compound; symmetry; case; method; result; measured
orthorhombic SnO; Pmn21; -; HSE06@PBE; calculated band gap 2.2 eV; SnO (P4/nmm): band gap 0.7 eV
TaWMo2P4; Amm2; neutral Mo vacancy (site 1 of 2), 24-atom cell, from the pure elements; r²SCAN; defect formation enthalpy ΔH_f 2.2 eV; -